The reaction ethanedithiol → C2H5S2* + H* (by S-H scission; ethanedithiol = 1,2-ethanedithiol) on clean tungsten (110) surface (lateral cell area: 1.13 nm²) was studied in r²SCAN+rVV10 (remark: not checked against measurements), where its ΔE, separated reactants → adsorbed products equals -4.74 eV. Within r²SCAN+rVV10, the ligand transfer F* + Al(CH3)3 → CH3* + AlF(CH3)2, which hands CH3 to a top Al atom (originally bonded to 3 O and 3 F) on fluorinated α-Al2O3(0001), with 15.3 F per nm² (1.37 nm² cell) (remark: not checked against measurements; a surface atom is also pulled from its site) is found to have a final-state energy before desorption, relative to the separated reactants of 0.35 eV. The reaction PH2* → PH* + H* (decomposition of an adsorbed fragment; the group's H moves to a surface Si atom that is two bonds from its site, and its P atom bonds to a surface Si atom that is two bonds from its site) at the two atoms of one dimer (Si-PH2 and Ge-H) on Si(001) 2×1 surface without co-adsorbates (2.36 nm² slab cell) was studied in rev-vdW-DF2//r²SCAN+rVV10 (remark: not checked against measurements; a bare dimer is flat rather than buckled in some state), where its E_rxn equals -0.04 eV and its ΔE_rxn, product at the best site found equals -0.53 eV. Within RPBE//rev-vdW-DF2, acac(ads) + HCOOH(ads) → Hacac(ads) + HCOO(ads) on Rh(211) (Hacac: acetylacetone (enol), acac: acetylacetonate) (remark: not checked against measurements) is found to have a ΔEr (each adsorbed species calculated separately) of -0.53 eV.